r²SCAN gives orthorhombic Y6Mg5In (space group Cmmm) a ħω_max of 29 meV.
r²SCAN gives tetragonal Ba5Tm8Zn4O21 (space group I4/m) a vibrational Helmholtz free energy at 50 K of 51 meV atom⁻¹, a vibrational Helmholtz free energy at 100 K of 49 meV atom⁻¹, a vibrational Helmholtz free energy at 200 K of 36 meV atom⁻¹, a vibrational Helmholtz free energy at 298 K of 15 meV atom⁻¹, a vibrational Helmholtz free energy at 600 K of -90 meV atom⁻¹ and a vibrational Helmholtz free energy at 1000 K of -285 meV atom⁻¹.
r²SCAN predicts that rhombohedral YAg3S3 (space group R-3) has a vibrational Helmholtz free energy at 50 K of 24 meV atom⁻¹, a vibrational Helmholtz free energy at 100 K of 17 meV atom⁻¹, a vibrational Helmholtz free energy at 200 K of -11 meV atom⁻¹, a vibrational Helmholtz free energy at 298 K of -50 meV atom⁻¹, a vibrational Helmholtz free energy at 600 K of -212 meV atom⁻¹ and a vibrational Helmholtz free energy at 1000 K of -486 meV atom⁻¹.
r2SCAN with spin–orbit coupling gives n-type conduction in monoclinic Cu2CdSnSe3S (space group Cm) (remark: The undoped crystal's own electrons and holes change the coefficient by 10 μV/K or more up to 10¹⁸ per cm³ at 300 K, up to 10¹⁹ at 600 K and up to 10¹⁹ at 900 K, and the second set's often at heavier doping and lower temperature too. Those values hang on the gap, and on giving electrons and holes the same relaxation time. r2SCAN usually makes a gap too narrow. HSE06 gives these bands a gap of 0.71 eV) a S (900 K, doping 1e+18 cm⁻³) of -58 μV/K, a S (900 K, doping 1e+19 cm⁻³) of -83 μV/K and a S (900 K, doping 1e+20 cm⁻³) of -102 μV/K.
r²SCAN gives BaSrF2 (space group R-3m) an average vibrational frequency of the barium atoms of 88 1/cm, an average vibrational frequency of the strontium atoms of 100 1/cm and an average vibrational frequency of the fluorine atoms of 200 1/cm.
r2SCAN with spin–orbit coupling gives holes in Y2AgCuO4 (space group P-6m2) a maximum PF/τ at room temperature of 22 ×10¹⁰ W/(m K² s), a maximum PF/τ at 600 K of 31 ×10¹⁰ W/(m K² s) and a maximum PF/τ at 900 K of 32 ×10¹⁰ W/(m K² s).
r²SCAN gives KTb2CuS4 (space group Cmcm) a root-mean-square displacement of potassium atoms along a at 298 K of 0.113 Å, a r.m.s. amplitude of vibration of potassium parallel to the b axis at 298 K of 0.113 Å, a 298 K rms displacement ⟨u_c²⟩^(1/2) of potassium atoms of 0.162 Å, a root-mean-square displacement of terbium atoms along a at 298 K of 0.078 Å, a r.m.s. amplitude of vibration of terbium parallel to the b axis at 298 K of 0.087 Å and a 298 K rms displacement ⟨u_c²⟩^(1/2) of terbium atoms of 0.085 Å.
r2SCAN and r2SCAN+rVV10 gives monoclinic ZnSb2F8 (space group C2/m) an ε_inf of 2.83, an ε_ionic of 9.62, an index of refraction of 1.68, an optical birefringence of 0.097, a sub-bandgap reflectance of 0.065 and a high-frequency polarizability α_∞ of 14.0 Å³ per formula unit.